{"formula": "scheelite-type CaWO4", "case": "[110], [001] shear strain component = +1.12%", "xc": "DFT-r2SCAN", "lowest optical-branch frequency at the BZ center (negative for an imaginary mode) [cm^-1]": 84.76}
{"formula": "Mg3NSb", "sg": "Pm-3m", "case": "+1.6% biaxial strain in the (001) plane", "xc": "SevenNet-0 (machine-learned potential)", "V/N [Å^3/atom]": 17.1}
{"formula": "triclinic In2SnSi3O11", "sg": "P1", "xc": "HSE06+D3(BJ)", "K_0 [GPa]": 58}
{"formula": "RbNaMg2P2", "sg": "P4mm", "xc": "DFT-PBEsol", "C13 [GPa]": 15.80, "C33 [GPa]": 24.03, "C44 [GPa]": 9.99, "isotropic Poisson ratio (VRH)": 0.239, "speed of sound (longitudinal, polycrystalline) [km s⁻¹]": 4.334, "aggregate shear-wave velocity V_S [km s⁻¹]": 2.538}